First-principles data

compound & space group & theory & N 2p orbital occupancy per atom & normalized first moment of the occupied N 2p projected density of states about the VBM [eV] & I 5p orbital occupancy per atom & normalized first moment of the occupied I 5p projected density of states about the VBM [eV] \\
\hline
triclinic C₁₂H₁₄I₂N₂O₈ & P-1 & r2SCAN+rVV10 & 3.1 & -5.73 & 1.6 & -4.41 \\